Task: estimate the DFT (r2SCAN) result for La2AgAu3Zn4 (P-4m2, no. 115).
Answer: resistivity × MFP, worst axis 27.0 ×10⁻¹⁶ Ω m²